First-principles data

amorphous Ga2O3, O atom (bonded to 3 Ga; 2.46 Å from the defect) at an O vacancy holding one H (charge +1; as H on metal; the missing O was bonded to 3 Ga; nearest metals Ga at 1.8 Å, Ga at 2.1 Å, Ga at 2.4 Å, Ga at 3.2 Å and Ga at 3.5 Å) by LAK on r²SCAN geometries (remark: such values missed their lab check; a learned potential made the glass) -> ¹⁷O quadrupole coupling C_Q (eQV_zz/h) 5.54 MHz
low-cristobalite SiO2(101) (single-silanol coverage: 4.9 nm⁻²), band of the skeletal bend at CH bonded to two C and Hf (the lower in wavenumber of 2 such; 2 modes per cell) at the reacting site before the step O-Hf(C5H5)(NMe2)(OH)* + H2O → O-Hf(C5H5)(OH)2* + HNMe2 (earlier: HfCp(NMe2)3 binds at O-H and loses NMe2 as HNMe2, then H2O replaces the grafted group's NMe2 with OH, releasing HNMe2), 1.6 nm² supercell by rev-vdW-DF2 (remark: not checked against measurements) -> IR intensity per cell with the field normal to the surface 0.8 km/mol
HfO2 (Pca21), Ti on Hf's site next to interstitial H, charge +2, C1 symmetry by HSE06 at r²SCAN's lattice -> hydrogen–oxygen bond distance in the defect center 0.969 angstrom, H···A distance (A = nearest acceptor faced by the defect H, here O) 1.857 angstrom
ruthenocene on clean Ag(111), molecular adsorbate, areal density 0.87 nm⁻² by rev-vdW-DF2 (remark: the same calculation in r2SCAN+rVV10 missed its lab check) -> adsorption energy, negative when adsorption is favourable -0.53 eV